First-principles data

Formula, Space group, System, Functional, Remark, Result
CCl₃F₃Si, "C2/m, #12", -, LDA, doubtful, hole mass (harmonic mean over directions) 2.926 m_e
Ge3Sn8C, P3m1, -1.5% biaxial strain in the (0001) plane, PBEsol, -, "density of states within about 0.4 eV of the Fermi level 0.198 states/eV per atom; energy relative to the unstrained cell 4.423 meV/atom; mean in-plane stress, positive in tension -1.534 GPa"
V6CO2, P-31m, -, r2SCAN+rVV10, -, energy of formation -1.17 eV/atom
Mn₈CrVTa₆, "I4/mmm, #139", -, PBEsol, -, density 12.79 g/cm³; mean distance to the nearest neighbour 2.565 Å; lattice constant a 4.214 Å; lattice constant c 23.80 Å; mean distance from the Ta site to its first shell of neighbours 2.728 Å
C7H5IO2, P21, at 1.5 GPa, HSE06+D3(BJ), -, lowest optical phonon at the zone centre (negative if imaginary) 33.15 cm⁻¹
PuAl2, P6/mmm, -, rMS-RPBEl, not the ground state, net moment 1.87 μB/atom
Rb2MgBr2Cl2, I4/mmm, -, LDA, -, calculated band gap 4.43 eV
MoW₂Se₂Te₄, "P3m1, #156", -, r2SCAN+rVV10, doubtful: it includes the strain energy of another functional's geometry, energy of formation -0.27 eV/atom
In₄Cu₄Se₇S, "Imm2, #44", -, SG4, -, volume 23.6 Å³/atom
AuLi2S2, I4/mmm, -, r2SCAN+D3(BJ), -, density 5.086 g/cm³; mean distance to the nearest neighbour 2.345 Å; lattice constant a 3.497 Å; mean distance from the Li site to its 4 nearest neighbours 2.489 Å
CSe2, P42/mnm, at 3 GPa, rVV10, -, lowest optical phonon at the zone centre (negative if imaginary) 55.72 cm⁻¹
Zr₄N₃, "R3m, #160", (0001)-plane biaxial strain: +0.8%, MACE-MPA-0 (machine-learned potential), -, volume 14.2 Å³/atom
Zn₂CoGe, "P6₃/mmc, #194", -, MACE-MPA-0 (machine-learned potential), -, volume 14.1 Å³/atom
CoPb₂PO₆, "Fm-3m, #225", -, PBEsol, -, bulk modulus 175 GPa
Zn₃Hg₂Cd₃S₈, "P3m1, #156", "ε = -1.5% along [0001], all other strain components zero", GLLB-SC, -, calculated smallest direct gap 1.623 eV
GaIn₄PSb₄, "R3m, #160", -, HISS, -, density of states within about 0.2 eV of the Fermi level 0.035 states/eV per atom
Zr₃S₃Se₂Te, "P3m1, #156", -, r2SCAN+D3(BJ), -, volume 24.9 Å³/atom
Ga₂Mn₂Si, "P-3m1, #164", (0001)-plane biaxial strain: -2%, r²SCAN, doubtful, volume 14.1 Å³/atom
Co4Ga, I4/m, -, PBEsol, -, bulk modulus 210 GPa
Ni₂ZrSi₂, "I4/mmm, #139", sheared by +6.75% between the [100] and [001] axes, mBEEF, -, density of states within about 0.2 eV of the Fermi level 0.527 states/eV per atom
TaW₂TiC₄, "P2/m, #10", -, LDA, -, calculated band gap 0.00 eV
SrCa2N2, P-3m1, -, r²SCAN, -, elastic Debye temperature 383.2 K
Ge₃C₂, "I-4m2, #119", in the unit cell of Si₃C₂, PBEsol, -, mean distance to the nearest neighbour 1.896 Å; mean distance from the Ge site to its first shell of neighbours 2.128 Å
MoSn₂S₂Se₄, "P3m1, #156", -, rev-vdW-DF2, -, calculated band gap 0.00 eV